Calculated properties

Cs2Hg2Br2I3Cl in Pm, +0.8% uniaxial strain along [001] by DFT-HSE06 (remark: doubtful: it relaxed to a cell whose proportions differ from the given one's by over 8%) -> calculated band gap 3.38 eV
LiBi2NbO6 in R3 by DFT-r2SCAN -> calculated band gap 3.39 eV
HgFeRh4Al2 in P4/mmm by N12 -> calculated band gap 0.00 eV
C12H14N4O6Hg in P-1, cell parameters taken from C12H14N4O6Zn by evGW0@r2SCAN -> calculated band gap 5.05 eV